Formula  Symmetry  Method  Result
buetschliite-type K2Mn(SeO3)2  -  r2SCAN+U  unsigned quadrupole coupling constant (QCC) of O 8.29 MHz; highest-frequency O NQR line 2.48 MHz
HgC10N2H8Br2  Cmmm  r2SCAN+rVV10  unsigned quadrupole coupling constant (QCC) of Br 105 MHz; highest-frequency Br NQR line 53.9 MHz
monoclinic C16H16ClMnN2O3  P21  r2SCAN+rVV10  unsigned quadrupole coupling constant (QCC) of Cl 11.8 MHz; highest-frequency Cl NQR line 5.93 MHz
Ca2MgAgN  P4/mmm  r2SCAN  unsigned quadrupole coupling constant (QCC) of N 1.71 MHz; highest-frequency N NQR line 1.28 MHz
K2CrSnBr6  P21/c  r2SCAN+U+rVV10  unsigned quadrupole coupling constant (QCC) of Cr 32.1 MHz; highest-frequency Cr NQR line 16.8 MHz; electric field gradient Vzz at Sn -5.68 ×10²¹ V/m²; (Vxx − Vyy)/Vzz at the Sn site 0.48
tetragonal ZrTi2ZnC  P4/mmm  r2SCAN  unsigned quadrupole coupling constant (QCC) of Ti 79.6 MHz; highest-frequency Ti NQR line 17.0 MHz; electric field gradient Vzz at Zn 1.48 ×10²¹ V/m²; (Vxx − Vyy)/Vzz at the Zn site 0.01; unsigned quadrupole coupling constant (QCC) of Zn 4.36 MHz; highest-frequency Zn NQR line 1.31 MHz
PdAuSb  I4mm  r2SCAN  unsigned quadrupole coupling constant (QCC) of Sb 143 MHz; highest-frequency Sb NQR line 42.8 MHz
tetragonal ZnGa3Sb4  I-42m  r2SCAN+rVV10  unsigned quadrupole coupling constant (QCC) of Sb 115 MHz; highest-frequency Sb NQR line 34.6 MHz
tetragonal silver tetraiodocadmate  I-42m  r2SCAN+rVV10  unsigned quadrupole coupling constant (QCC) of I 363 MHz; highest-frequency I NQR line 96.3 MHz
tetragonal Mg2Cu2AgZn5  P4/mbm  r2SCAN  unsigned quadrupole coupling constant (QCC) of Cu 14.8 MHz; highest-frequency Cu NQR line 7.59 MHz; electric field gradient Vzz at Ag -0.93 ×10²¹ V/m²; (Vxx − Vyy)/Vzz at the Ag site 0.00
tetragonal Sc2Hf2Sn2N  I4/mmm  r2SCAN  unsigned quadrupole coupling constant (QCC) of Hf 3474 MHz; highest-frequency Hf NQR line 744 MHz; electric field gradient Vzz at Sn -4.28 ×10²¹ V/m²; (Vxx − Vyy)/Vzz at the Sn site 0.00; electric field gradient Vzz at N 2.82 ×10²¹ V/m²; (Vxx − Vyy)/Vzz at the N site 0.00
orthorhombic MgAg3Ga2  Cmmm  r2SCAN  unsigned quadrupole coupling constant (QCC) of Ga 5.46 MHz; highest-frequency Ga NQR line 2.73 MHz
tetragonal RaFe2S4  I4/m  r2SCAN  unsigned quadrupole coupling constant (QCC) of S 8.23 MHz; highest-frequency S NQR line 4.14 MHz
Ir2MoAl  P4/mmm  r2SCAN  unsigned quadrupole coupling constant (QCC) of Al 1.19 MHz; highest-frequency Al NQR line 0.356 MHz
trigonal Fr3NaMn2Cl8  P-3m1  r2SCAN+U+rVV10  unsigned quadrupole coupling constant (QCC) of Mn 26.8 MHz; highest-frequency Mn NQR line 8.05 MHz
tetragonal BaSbS2F  P4/nmm  r2SCAN  unsigned quadrupole coupling constant (QCC) of Sb 373 MHz; highest-frequency Sb NQR line 112 MHz; electric field gradient Vzz at F 1.53 ×10²¹ V/m²; (Vxx − Vyy)/Vzz at the F site 0.00